We ran SOGGA11-X on BaSr3S2H4 (Cm) and found that its computed band gap is 4.6 eV. When LuIrAl (10-10) (P-62m) (12.0 Å film) is calculated with TASK, the work function is 2.7 eV. We ran DFT (PBEsol) on a neutral Y vacancy (7-fold site) in Y3NbO7 (C2221) (44-atom cell) and found that its net spin moment of the cell is 3 μB and its largest spin moment on one atom is 0.666 μB. When Sr2Rh5Ge4 (Fmmm) is calculated with r2SCAN meta-GGA, the density of states within about 0.4 eV of the Fermi level is 0.378 states/eV per atom. When W4S6TeSe (Pm) is calculated with r2SCAN+rVV10, the hole mass (harmonic mean over directions) is 0.748 m_e. We ran HSE06+D3(BJ) on an atomically thin sheet of Nb3TeI7 (P3m1) (1 layer) and found that its computed smallest direct gap is 1.377 eV. We ran DFT-LDA on CsYMnBr6 (11-20) (P312) (10.5 Å film) (remark: doubtful: it includes the strain energy of another functional's geometry) and found that its surface energy is 0.3 J/m2. We ran rev-vdW-DF2 on copper sulfate (CuSO4) (P21/m) (remark: not the ground state) and found that its largest spin moment on one atom is 0.582 μB. Experimentally, CuSO4 (CuSO4 type, Pnma) has an ordered moment of 0.8 μB (for Cu, neutron diffraction). When VNiGa (110) (I4mm) (11.3 Å film) is calculated with HSE06 hybrid DFT (remark: doubtful: it includes the strain energy of another functional's geometry), the surface energy is 1.9 J/m2. We ran B3PW91 on silica (SiO2) (P1) and found that its computed band gap is 8.1 eV. In the lab, SiO2 (phase not stated) shows a band gap of 9.0 eV (300 K). When MgBe2Se3 (010) (Cc) (17.3 Å film) is calculated with revTPSS, the electron affinity is 3.1 eV. We ran r2SCAN meta-GGA on Sc5ZrN6 (010) (C2/m) (4.8 Å film) and found that its work function is 2.7 eV. We ran mBEEF on a neutral Hf-site vacancy (VHf) in HfCoAl5 (P4/mmm) (28-atom cell) and found that its density of states within about 0.4 eV of the Fermi level is 0.319 states/eV per atom. When a neutral Pt-site vacancy (VPt) in ZrPtPd2 (P4/mmm) (32-atom cell, from the pure elements) is calculated with SCAN+rVV10 (remark: doubtful: it includes the strain energy of another functional's geometry), the defect formation energy is 3.0 eV. When Mg6VFeO8 (P4/mmm) is calculated with r2SCAN meta-GGA, the lattice constant a is 4.220 Å and the lattice constant c is 8.548 Å. When CrRu3 (11-20) (P-6m2) (8.0 Å film) is calculated with r2SCAN meta-GGA, the work function is 4.4 eV.